According to r2SCAN+rVV10 shifted to the HSE06 gap, C₇H₅NO₅Pb (P2₁/c, No. 14) has a refractive index at 589 nm for light polarized along c of 1.65, a refractive index n_b at 589 nm of 2.00 and a refractive index n_a at 589 nm of 2.09.

At the r2SCAN+rVV10 shifted to the HSE06 gap level, C₁₅H₁₈BrNO₄S (P2₁, No. 4) shows a principal refractive index at 589 nm (19° from a) of 1.65, a refractive index n_b at 589 nm of 1.75 and an index of refraction at 589 nm for light polarized 33° from the c-axis of 1.77.

Measurements on GeTe (R3m) find a refractive index of 6. According to r2SCAN+rVV10 shifted to the HSE06 gap, alpha-GeTe has an ordinary index n_o at 589 nm (E ⊥ c) of 5.72 and a refractive index at 589 nm for light polarized along c of 6.22.

At the r2SCAN shifted to the HSE06 gap level, Sb₂OSe₂ (Cmc2₁, No. 36) shows a refractive index n_a at 589 nm of 4.90, a refractive index n_b at 589 nm of 4.81 and a refractive index at 589 nm for light polarized along c of 4.36.

At the r2SCAN+rVV10 shifted to the HSE06 gap level, MgGeSe₃ (P2₁/m, No. 11) shows a refractive index n_b at 589 nm of 2.59, an index of refraction at 589 nm for light polarized 44° from the c-axis of 2.83 and a principal refractive index at 589 nm (35° from a) of 3.13.

At the r2SCAN shifted to the HSE06 gap level, Sc₄In₂O₉ (P-3c1, No. 165) shows an ordinary index n_o at 589 nm (E ⊥ c) of 2.06 and a refractive index at 589 nm for light polarized along c of 2.00.

According to r2SCAN shifted to the HSE06 gap, KCO₂N₅ (P2₁/c, No. 14) has an index of refraction at 589 nm for light polarized 46° from the c-axis of 1.42, a refractive index n_b at 589 nm of 1.85 and a principal refractive index at 589 nm (39° from a) of 1.91.

According to r2SCAN shifted to the HSE06 gap, RaLaF₅ (C2/c, No. 15) has a principal refractive index at 589 nm (36° from a) of 1.56, an index of refraction at 589 nm for light polarized 38° from the c-axis of 1.57 and a refractive index n_b at 589 nm of 1.58.

At the r2SCAN shifted to the HSE06 gap level, BiScIrO₆ (P-31c, No. 163) shows an ordinary index n_o at 589 nm (E ⊥ c) of 2.21 and a refractive index at 589 nm for light polarized along c of 2.26.

According to r2SCAN shifted to the HSE06 gap, LiCN (Pnma, No. 62) has a refractive index n_a at 589 nm of 1.51, a refractive index n_b at 589 nm of 1.39 and a refractive index at 589 nm for light polarized along c of 1.49.

In the lab, CdTe (F-43m) shows a refractive index of 2.67 (below the gap). In the lab, CdTe (zincblende, F-43m) shows a refractive index of 2.75 (at 1400 nm, 300 K). According to r2SCAN+rVV10 shifted to the HSE06 gap, CdTe (Pmmn, No. 59) has a refractive index n_a at 589 nm of 3.22, a refractive index n_b at 589 nm of 3.35 and a refractive index at 589 nm for light polarized along c of 3.26.

According to r2SCAN shifted to the HSE06 gap, LiY₄CuO₈ (Cmmm, No. 65) has a refractive index n_a at 589 nm of 2.27, a refractive index n_b at 589 nm of 1.93 and a refractive index at 589 nm for light polarized along c of 2.27.

At the r2SCAN+rVV10 shifted to the HSE06 gap level, AsS₂ (C2/m, No. 12) shows a n(589 nm, E ⊥ ab) of 3.15, a refractive index n_a at 589 nm of 4.75 and a refractive index n_b at 589 nm of 5.37.

At the r2SCAN shifted to the HSE06 gap level, Cs2Li2PuO6 (R-3m) shows an ordinary index n_o at 589 nm (E ⊥ c) of 2.02 and a refractive index at 589 nm for light polarized along c of 2.03.

At the r2SCAN shifted to the HSE06 gap level, LuCu2O4 (C2/c) shows an index of refraction at 589 nm for light polarized 61° from the c-axis of 3.25, a principal refractive index at 589 nm (17° from a) of 3.83 and a refractive index n_b at 589 nm of 4.02.

According to r2SCAN+rVV10 shifted to the HSE06 gap, AgRhCl₄ (C2/m, No. 12) has an index of refraction at 589 nm for light polarized 44° from the c-axis of 2.35, a refractive index n_b at 589 nm of 2.40 and a principal refractive index at 589 nm (31° from a) of 2.60.

Experiment gives BaWO4 (I41/a) a refractive index of 1.8426 (tetragonal, single crystal, at 589 nm, in the basal plane, 298 K) and a refractive index of 1.8405 (tetragonal, single crystal, at 589 nm, along c, 298 K). At the r2SCAN shifted to the HSE06 gap level, scheelite-type BaWO₄ (I4₁/a, No. 88) shows an ordinary index n_o at 589 nm (E ⊥ c) of 1.91 and a refractive index at 589 nm for light polarized along c of 1.89.

At the r2SCAN shifted to the HSE06 gap level, BaYCuSeS₂ (Cmcm, No. 63) shows a refractive index n_a at 589 nm of 2.62, a refractive index n_b at 589 nm of 2.53 and a refractive index at 589 nm for light polarized along c of 2.61.

According to r2SCAN+rVV10 shifted to the HSE06 gap, AgPb₂Br₅ (C2/c, No. 15) has a refractive index n_b at 589 nm of 2.40, a principal refractive index at 589 nm (33° from a) of 2.44 and an index of refraction at 589 nm for light polarized 26° from the c-axis of 2.49.

According to r2SCAN+rVV10 shifted to the HSE06 gap, LaAg₂Cl₅ (C2/c, No. 15) has an index of refraction at 589 nm for light polarized 21° from the c-axis of 1.88, a refractive index n_b at 589 nm of 1.93 and a principal refractive index at 589 nm (42° from a) of 1.94.

According to r2SCAN+U shifted to the HSE06 gap, Fe(SeO₄)Cl (P4/nmm, No. 129) has an ordinary index n_o at 589 nm (E ⊥ c) of 1.99 and a refractive index at 589 nm for light polarized along c of 2.24.

At the r2SCAN+rVV10 shifted to the HSE06 gap level, C7H12AgNO3S (C2) shows a principal refractive index at 589 nm (6° from a) of 1.67, a refractive index n_b at 589 nm of 1.72 and a refractive index (589 nm, nearly ⊥ ab plane) of 1.73.

At the r2SCAN shifted to the HSE06 gap level, Li₂HfN₂ (P-3m1, No. 164) shows an ordinary index n_o at 589 nm (E ⊥ c) of 2.69 and a refractive index at 589 nm for light polarized along c of 2.39.

At the r2SCAN shifted to the HSE06 gap level, Ba5Sb2O10 (Cmc21) shows a refractive index n_a at 589 nm of 1.91, a refractive index n_b at 589 nm of 1.93 and a refractive index at 589 nm for light polarized along c of 1.97.